* chlorinated m-HfO<sub>2</sub>(-111) with 9.2 Cl/nm², reaction Hf(SCH3)4* → Hf vacancy + Hf(SCH3)4(g) at a top Hf atom (originally bonded to 4 O and 3 Cl), 1.31 nm² slab cell: ωB97M-V//r2SCAN+rVV10 (remark: not checked against measurements; includes the strain of a crowded layer; may include a rearrangement of the surface) E<sub>des</sub> of the etch product 3.25 eV
* hydroxylated α-quartz SiO<sub>2</sub>(0001) (9.7 geminal silanols/nm²), etch step (*O)SiF3 + FNO(g) → *ONO + SiF4(g) (FNO breaking the last Si-O back bond; once the site has reacted with 1 HF), A<sub>cell</sub> = 1.44 nm²: r2SCAN+rVV10 (remark: this method missed its lab check on barriers; a lower path may exist) activation barrier from an intermediate 0.95 eV, barrier height relative to the separated reactants 0.54 eV, reverse barrier from the adsorbed products 0.67 eV, largest forward energy span between any two states of the reaction profile, including desorption 0.95 eV